Simulation summary

A Ta atom (in C8H24N4Ta; bonded to 4 N, and to Ge of the surface) of the adsorbed product of the step Ge-H* + Ta(NMe2)5 → Ge-Ta(NMe2)4* + HNMe2 on (2×1)-reconstructed Ge(100) surface with each dimer atom capped by one H (coverage 0.78 per nm²) was studied in r2SCAN+rVV10 (remark: the product may have lower forms), where its shortest bond length Ta-N equals 1.95 Å, its longest bond length Ta-N equals 2.02 Å, its bond length Ta-Ge (to the surface) equals 2.90 Å and its height above the adsorbate-free surface's top heavy atom equals 3.1 Å.